DFT results

crystal, symmetry, case, method, remark, result
Sn2CP4, Aea2, -, PET-OMat-S (machine-learned potential), -, lowest zone-center optical phonon frequency (negative if imaginary) 31.62 cm-1
downeyite (SeO2), -, -2% biaxial strain in the (001) plane, HSE06+D3(BJ), -, lowest zone-center optical phonon frequency (negative if imaginary) 44.91 cm-1
MoLiRb2F6, "Fm-3m, cubic", on the lattice of K2LiMoF6, PBEsol, -, lowest zone-center optical phonon frequency (negative if imaginary) 101.5 cm-1
Al2InSc4N7, "R3m, rhombohedral", -, PBEsol, -, "lowest zone-center optical phonon frequency (negative if imaginary) 84.72 cm-1; orientationally averaged electronic relative permittivity ε_r,∞ 8.775; directionally averaged lattice thermal conductivity κ_L at 300 K 11.01 W/m·K; κ_L perpendicular to c at 300 K 12.11 W/m·K; lattice thermal conductivity in the c direction at 300 K 8.807 W/m·K; average lattice thermal conductivity of the isotopically pure crystal at 300 K 11.01 W/m·K"
wurtzite CdTe, -, -, PBEsol+D3(BJ), -, lowest zone-center optical phonon frequency (negative if imaginary) 20.66 cm-1
AlB2-type HfB2, -, +2% uniaxial strain along [1-100], HSE06, -, lowest zone-center optical phonon frequency (negative if imaginary) 441.5 cm-1
hcp Fe, -, "+1.5% biaxial strain in the (11-20) plane, other dimensions held", PBEsol, -, lowest zone-center optical phonon frequency (negative if imaginary) 232.8 cm-1
PtHfSi, "F-43m, cubic", at 2.5 GPa, PBEsol, -, lowest zone-center optical phonon frequency (negative if imaginary) 189.5 cm-1; directionally averaged lattice thermal conductivity κ_L at 300 K 31.30 W/m·K; average lattice thermal conductivity of the isotopically pure crystal at 300 K 32.28 W/m·K
ThNBr, "P4/nmm, tetragonal", -1.5% biaxial strain in the (001) plane, LDA, doubtful: it relaxed to a cell whose proportions differ from the given one's by over 8%, lowest zone-center optical phonon frequency (negative if imaginary) 88.66 cm-1
PtCoRuW, "Pmmm, orthorhombic", on the lattice of WRuCoNi, r²SCAN, -, lowest zone-center optical phonon frequency (negative if imaginary) 103.6 cm-1
InGa3Al4N8, R3m, -, PBEsol, -, lowest zone-center optical phonon frequency (negative if imaginary) 54.34 cm-1
half-Heusler PtTiGe, -, +1% uniaxial strain along [001], SOGGA11, -, lowest zone-center optical phonon frequency (negative if imaginary) 194.7 cm-1
Pb4CdS5, "Immm, orthorhombic", -, PBEsol, -, lowest zone-center optical phonon frequency (negative if imaginary) -39.88 cm-1
ordered Cs0.5Li0.5AuF4, "Imm2, orthorhombic", -, HISS+SOC, -, lowest zone-center optical phonon frequency (negative if imaginary) -202.7 cm-1
Al2CO, "R-3m, rhombohedral", -, PET-OMat-S (machine-learned potential), -, lowest zone-center optical phonon frequency (negative if imaginary) 144.1 cm-1; directionally averaged lattice thermal conductivity κ_L at 300 K 11.74 W/m·K; κ_L perpendicular to c at 300 K 12.09 W/m·K; lattice thermal conductivity in the c direction at 300 K 11.04 W/m·K; average lattice thermal conductivity of the isotopically pure crystal at 300 K 11.75 W/m·K
NbYN2, "P6_3/mmc, hexagonal", +4.5% biaxial strain in the (0001) plane, HSE06, -, lowest zone-center optical phonon frequency (negative if imaginary) 108.4 cm-1
ordered Ga0.5Al0.5Te0.125Se0.875, "P3m1, trigonal", +1% uniaxial strain along [11-20], rVV10, -, lowest zone-center optical phonon frequency (negative if imaginary) 12.99 cm-1
HfZrGa, P63/mmc, -, PBEsol, -, "lowest zone-center optical phonon frequency (negative if imaginary) 73.80 cm-1; ρ_ab (phonon-limited, 300 K) 73.07 uOhm cm; c-axis ρ_e-ph at 300 K 29.83 uOhm cm; λ_ep 0.760; electron mean free path at 300 K 2.279 nm"
InRhHf4, "P4/mmm, tetragonal", -1.2% biaxial strain in the (001) plane, PBEsol, -, lowest zone-center optical phonon frequency (negative if imaginary) 57.10 cm-1
Au5Nb, "Cmmm, orthorhombic", "-2.4% uniaxial strain along [001], other dimensions held", PBEsol, -, lowest zone-center optical phonon frequency (negative if imaginary) 62.16 cm-1
CoAuCu, P3m1, "+3% biaxial strain in the (11-20) plane, other dimensions held", r²SCAN, -, lowest zone-center optical phonon frequency (negative if imaginary) 44.58 cm-1
ordered HgSe0.6Te0.4, "Imm2, orthorhombic", -, r²SCAN, -, lowest zone-center optical phonon frequency (negative if imaginary) 13.65 cm-1
ordered ZnS0.4Se0.4Te0.2, "R3m, rhombohedral", -1.5% biaxial strain in the (10-10) plane, r²SCAN, -, lowest zone-center optical phonon frequency (negative if imaginary) 34.75 cm-1
GeSi3C3Sn, "Amm2, orthorhombic", -, r²SCAN, -, lowest zone-center optical phonon frequency (negative if imaginary) 99.42 cm-1